Calculated properties

According to r2SCAN, Ti2TaFe2NiAs3 [I-4m2] has a formation energy per atom of -0.6 eV/atom.

According to r2SCAN+rVV10, ordered Na0.5Li0.5Ca2SbO [P2/m] has a formation energy per atom of -1.9 eV/atom.

According to r2SCAN+rVV10, WNiSe2Cl2 [P3m1] has a formation energy per atom of -0.9 eV/atom.

At the r2SCAN level, LaCaO2 [R-3m] shows a formation energy per atom of -3.1 eV/atom.